Simulation summary

ordered Rb$_{0.5}$Li$_{0.5}$BO$_2$ [P2$_1$]; DFT (r2SCAN); r2SCAN high-frequency relative permittivity: 2.41
vacancy-ordered double perovskite K$_2$HfCl$_6$; DFT (r2SCAN); r2SCAN high-frequency relative permittivity: 2.88
Rb$_2$CaCdBr$_6$ [Fm$\bar{3}$m]; DFT (r2SCAN); r2SCAN high-frequency relative permittivity: 3.06
BeV$_2$SiO$_8$ [C2]; DFT (r2SCAN); r2SCAN high-frequency relative permittivity: 2.75
F6 Na2 Th1 [P321, #150]; DFT (r2SCAN); r2SCAN high-frequency relative permittivity: 2.29
Be(BF$_4$)F [Pnma]; DFT (r2SCAN); r2SCAN high-frequency relative permittivity: 1.81
NaPF$_6$ [R$\bar{3}$]; DFT (r2SCAN); r2SCAN high-frequency relative permittivity: 1.74
LiBi2SbO6 [C2/c]; DFT (r2SCAN); r2SCAN high-frequency relative permittivity: 4.76
chalcopyrite CuAlS$_2$; DFT (r2SCAN); r2SCAN high-frequency relative permittivity: 5.92
Na$_3$BiZnS$_4$ [R3m]; DFT (r2SCAN); r2SCAN high-frequency relative permittivity: 6.10
BeP$_2$O$_6$ [P6$_1$]; DFT (r2SCAN); r2SCAN high-frequency relative permittivity: 1.96
Ra$_2$BaI$_6$ [P$\bar{3}$m1]; DFT (r2SCAN); r2SCAN high-frequency relative permittivity: 3.51
ZnAlPSe [Pmn2$_1$]; DFT (r2SCAN); r2SCAN high-frequency relative permittivity: 6.82
Cs$_2$CaBr$_4$ [I4/mmm]; DFT (r2SCAN); r2SCAN high-frequency relative permittivity: 2.70
Ca2RhNbO6 [P21/c]; DFT (r2SCAN); r2SCAN high-frequency relative permittivity: 7.51
GaTa(BO$_3$)$_2$ [R$\bar{3}$]; DFT (r2SCAN); r2SCAN high-frequency relative permittivity: 4.07
K2SO4 [P63mc]; DFT (r2SCAN); r2SCAN high-frequency relative permittivity: 2.17
LuAgTe$_2$ [P3m1]; DFT (r2SCAN); r2SCAN high-frequency relative permittivity: 8.74
BeSiO$_3$ [Pbcm]; DFT (r2SCAN); r2SCAN high-frequency relative permittivity: 2.54
AgCuBr$_2$ [I$\bar{4}$2d]; DFT (r2SCAN); r2SCAN high-frequency relative permittivity: 4.87
ZnSO$_4$ [Pnma]; DFT (r2SCAN); r2SCAN high-frequency relative permittivity: 2.86
FrRbHfF$_6$ [P6$_3$mc]; DFT (r2SCAN); r2SCAN high-frequency relative permittivity: 2.15
Pb$_3$(AsO$_4$)$_2$ [C2]; DFT (r2SCAN); r2SCAN high-frequency relative permittivity: 4.31
K5Se3 [I4/m]; DFT (r2SCAN); r2SCAN high-frequency relative permittivity: 3.62
Al3BO6 [P21]; DFT (r2SCAN); r2SCAN high-frequency relative permittivity: 3.01
RbBiP$_2$O$_7$ [P1]; DFT (r2SCAN); r2SCAN high-frequency relative permittivity: 2.85